Computed values

Q: What does r2SCAN give for antipolar Pbca-HfO₂ with 18.8% of the host cations replaced by tin (stress-free, one quasi-random Hf26Sn6O64 cell) (remark: not checked against measurements)?
A: The shortest edge length of the pseudo-cubic unit cell is 5.006 angstrom, the length of the middle pseudocubic axis is 5.063 angstrom and the longest pseudocubic axis is 5.221 angstrom.

Q: What does HSE06 on r²SCAN geometries give for a Zn atom (bonded to 4 O; 3.05 Å from the defect) at an O vacancy holding two H (charge +2; as one H on metal and a hydroxyl; the missing O was bonded to 2 Ga and 1 Zn; nearest metals Ga at 1.7 Å, Ga at 2.1 Å, Zn at 2.2 Å, Zn at 3.3 Å and Zn at 3.5 Å) in amorphous Ga-Zn mixed oxide with a molar Ga-to-Zn ratio of 1:1 (remark: such values missed their lab check; a learned potential made the glass)?
A: The ⁶⁷Zn quadrupole coupling C_Q (eQV_zz/h) is 32.8 MHz.

Task: estimate the CCSD(T)//ωB97X-D3(BJ) result for the gas-phase dissociative electron attachment e⁻ + TMDSO → (CH3)2SiHOSi(CH3)2 + H⁻ (parent molecule: 1,1,3,3-tetramethyldisiloxane) (remark: not checked against measurements).
Answer: thermochemical threshold E_th(0 K) 3.31 eV

Q: What does r²SCAN+rVV10 give for an unsupported 6-cation-layer HfO₂ (100) slab cleaved from the antipolar Pbca phase (indexed on a 10.0 × 5.2 × 5.0 Å cell, with 1 HCl taken up on each face per 26 Å² cell) (remark: not checked against measurements)?
A: The average bond distance of surface chlorine coordinated by 1 cation is 2.44 angstrom, the average atoms-in-molecules (AIM) charge per surface Cl atom bonded to 1 cation is -0.66 e, the average metal–oxygen bond distance for surface O bonded to 2 cations is 1.97 angstrom, the avg. Bader charge of surface O (CN = 2) is -1.21 e, the average metal–oxygen bond distance for surface O bonded to 4 cations is 2.19 angstrom and the avg. Bader charge of surface O (CN = 4) is -1.35 e.